First-principles data

When Al3PtBa [#107] is calculated with isotropic Eliashberg theory in r²SCAN, the superconducting temperature by isotropic Eliashberg theory in r2SCAN is 0.9 K.